DFT results

Within DFT (PBEsol), the Se_{O} defect (site 1 of 4) in BaNb7O9 [#123] (1 in 18) is found to have a substitutional energy of 4.4 eV.

Within DFT (LDA), the I_{Cl} defect (site 2 of 3) in TiN3Cl3 [#2] (1 in 12) (remark: doubtful: it includes the strain energy of another functional's geometry) is found to have a substitutional energy of 1.0 eV.

The Sc_{Y} defect (6-fold site) in Y7RuI12 [#148] (1 in 14) was studied in DFT (PBEsol) (remark: doubtful), where its substitutional energy equals 0.4 eV.

Within DFT (LDA), the S_{N} defect (next to 3 Al and 3 Y) in Y3Sc2Al2N7 [#12] (1 in 21) (remark: doubtful: it includes the strain energy of another functional's geometry) is found to have a substitutional energy of 0.5 eV.

The Pb_{Cd} defect in cinnabar-type CdTe (1 in 12) was studied in DFT (r2SCAN), where its substitutional energy equals 0.4 eV.

The Nb_{Sc} defect in ScZrRuIn [#99] (1 in 8) was studied in DFT (PBEsol), where its substitutional energy equals 1.5 eV.

The Cu_{Ir} defect in IrB [#63] (1 in 16) was studied in DFT (PBEsol), where its substitutional energy equals 2.3 eV.

Within DFT (r2SCAN), the Pt_{Ir} defect in arsenopyrite-type IrN2 (1 in 12) is found to have a substitutional energy of 1.0 eV.

The Bi_{Pb} defect (site 3 of 3) in Pb3HfZr2O9 [#156] (1 in 9) was studied in SevenNet-l3i5 (machine-learned potential), where its substitutional energy equals 0.8 eV.

Within DFT (PBEsol), I substituting for S (site 2 of 3) in Cu2ZnSiS4 [Pmn21] (1 in 16) is found to have a substitutional energy of 2.6 eV.

Within DFT (PBEsol), Hf substituting for Y in Y2Pd6P3 [P31m] (1 in 6) is found to have a substitutional energy of 1.6 eV.

The Bi_{Pb} defect in Tl2Pb2Se3 [#2] (1 in 8) was studied in PET-OMat-S (machine-learned potential), where its substitutional energy equals 0.6 eV.